DFT results

| Crystal | Space group | Theory | Net magnetic moment [μB per atom] |
|---|---|---|---|
| K2Ti2O5 | C2/m | r²SCAN | 0.00 |
| tetragonal CsCu4Se3 | P4/mmm, tetragonal | GGA-PBEsol | 0.00 |
| trigonal Ta10Al6B | P-31m, trigonal | r²SCAN | 0.00 |
| orthorhombic Y6CoBi2 | Imm2, orthorhombic | r2SCAN+rVV10 | 0.42 |
| 6H-Ba3InRu2O9 | - | r²SCAN | 0.00 |
| cubic Sc2CoIn | Fm-3m, cubic | r²SCAN | 0.00 |
| MnPdO4 | Fdd2 | r²SCAN | 0.00 |
| tetragonal Ca2LaAgF8 | P4/mmm, tetragonal | r²SCAN | 0.00 |
| orthorhombic LaCoSi2 | Cmcm, orthorhombic | r²SCAN | 0.00 |
| monoclinic Mn4Al3 | C2/m, monoclinic | r²SCAN | 0.00 |
| cubic NiAsSe | P2_13, cubic | r2SCAN+rVV10 | 0.00 |
| tetragonal PdCu8 | I4/mmm, tetragonal | r²SCAN | 0.00 |